DFT results

r2SCAN+U gives Ti2ZrPb3O9 [Pmm2] a D_calc of 7.74 g/cm³ and an energy above the lowest-energy combination of other phases of 22 meV per atom.